First-principles data

HSE06 with 20% exact exchange gives orthorhombic ThTe2 (Pnma) (share: 20) a HSE06 bandgap (20% HF exchange) of 0.42 eV.